DFT results

* Y2Pd4AuGe3 [P-4m2], 197Au Mössbauer spectrum: r2SCAN meta-GGA quadrupole splitting (QS) at the Au site -0.94 mm/s, principal EFG component V$_{zz}$ at the Au site -8.90 ×10²¹ V/m², quadrupole asymmetry parameter for gold 0.00
* AuCu$_{5}$Ga$_{2}$Zn [Cmc2$_{1}$, no. 36], 197Au Mössbauer parameters: r2SCAN meta-GGA quadrupole splitting (QS) at the Au site -1.43 mm/s, principal EFG component V$_{zz}$ at the Au site -11.8 ×10²¹ V/m², quadrupole asymmetry parameter for gold 0.95